A Cl atom (in Cl3MoO; bonded to Mo, and to Ir of the surface; Cl-Mo 2.51 Å, Cl-surface Ir 2.40 Å) of reacted MoOCl4 (split into Cl3MoO (on Ir) and Cl (on Ir)) on clean Ir(111) (coverage 0.98 per nm²) was studied in RPBE ΔSCF on r²SCAN+rVV10 geometries (remark: not checked against measurements; other products may be lower), where its Cl 2p3/2 XPS chemical shift referenced to Cl bonded to Mo in the free MoOCl4 molecule after addition of the adsorbate-free surface's work function equals -2.06 eV.